Calculated properties

compound	symmetry	system	theory	result
Ag2FeCuAs2O8	No. 81	-	PBEsol	volume 13.7 Å³ per atom
Mg2CdHgTe4	No. 82	ε_biax = -3% in the (001) plane	PBEsol	electron effective mass 0.11 electron masses